Calculated properties

- monoclinic HfO2, Si on the Hf site next to an O interstitial, q = 0, 4-coordinate O site, point group C1: HSE06 at r2SCAN's lattice bond length r(O–O) in the defect center 1.407 Å, ⟨d(Si–O)⟩ over 2 O neighbors of the defect Si 1.696 Å
- hydroxylated α-cristobalite SiO2(101) (single silanols, 4.9 OH/nm²), O atom (in C6H18N3O3Sn; bonded to O and C; accepting an H bond from O) of the adsorbed product of the step O-Sn(NMe2)3* + O3 → O-Sn(NMe2)2(NMeCH2-OOOH)* (earlier: Sn(NMe2)4 binds at O-H and loses NMe2 as HNMe2), coverage 0.61 × 10¹⁴ cm⁻²: r2SCAN+rVV10 (remark: the product may have lower forms) O–O bond length 1.45 Å, interatomic distance between bonded O and C atoms 1.46 Å, H···A hydrogen-bond length (accepted from O) 2.13 Å, height z (z = 0 at the top heavy atom of the adsorbate-free surface) 1.6 Å